Be2Lu2SiO7 (space group No. 113)
functional: DD-r2SCANH with spin-orbit coupling
DD-r2SCANH minimum direct gap minus fundamental gap: 0.00 eV